Computed values

| formula | space group | functional | result |
|---|---|---|---|
| MoMnFe4 | F-43m, #216 | r²SCAN | magnetic moment on the molybdenum atom -1.08 μB; magnetic moment on the manganese atom 3.65 μB; magnetic moment on the iron atom 2.55 μB |
| Ba2CaPdO6 | Fm-3m | r²SCAN | magnetic moment on the palladium atom 0.51 μB; magnetic moment on the oxygen atom 0.21 μB |
| YMgFe4 | F-43m | r²SCAN | magnetic moment on the yttrium atom -0.39 μB; magnetic moment on the magnesium atom -0.19 μB; magnetic moment on the iron atom 2.68 μB |
| SrInPuCl6 | P-31c | r²SCAN+U | magnetic moment on the plutonium atom 4.72 μB |
| CoNi2Rh | Ama2, #40 | r²SCAN | magnetic moment on the cobalt atom 2.13 μB; magnetic moment on the rhodium atom 0.94 μB |
| Rb6TcF12 | P-1, #2 | r²SCAN | magnetic moment on the technetium atom 1.07 μB |
| C12H20N2NiO12 | P-1 | r²SCAN+U+rVV10 | magnetic moment on the nickel atom 1.74 μB |
| V3Br8 | R-3m, #166 | r²SCAN+U+rVV10 | magnetic moment on the vanadium atom 2.16 μB |
| Co8Ir | I4/mmm | r²SCAN | magnetic moment on the iridium atom 0.83 μB |
| Ti2Co2RhIrAl2 | P-4m2, #115 | r²SCAN | magnetic moment on the rhodium atom -0.10 μB; magnetic moment on the iridium atom 0.08 μB |
| Mn3Ni12In | P4/mmm, #123 | r²SCAN | magnetic moment on the indium atom -0.03 μB |
| CmRe2O8 | Fm-3m, #225 | r²SCAN | site-projected magnetic moment of curium 6.47 μB; magnetic moment on the rhenium atom -0.07 μB |
| AgCuPd2F8 | P-1 | r²SCAN | magnetic moment on the silver atom 0.09 μB; magnetic moment on the copper atom 0.73 μB |
| FePd12Pt3 | P4/mmm, #123 | r²SCAN | magnetic moment on the iron atom 3.58 μB |
| Cs2AcPuS4 | P2/m, #10 | r²SCAN+rVV10 | magnetic moment on the plutonium atom 4.77 μB |
| KPu4Cl12 | Im-3, #204 | r²SCAN+rVV10 | magnetic moment on the plutonium atom 4.91 μB |